GGA-PBE gives Pb2S6O6(SO4) (C2) a calculated bandgap energy of 3.05 eV.
DD-r2SCANH with spin-orbit coupling predicts that trigonal KSbF6 (No. 163) has a calculated bandgap energy of 12.88 eV.
LDA gives trigonal Ca2InGa3P4 (No. 156) a calculated bandgap energy of 0.00 eV.
r2SCAN+rVV10 gives orthorhombic CsCuAu2S2 (No. 63) a calculated bandgap energy of 2.13 eV.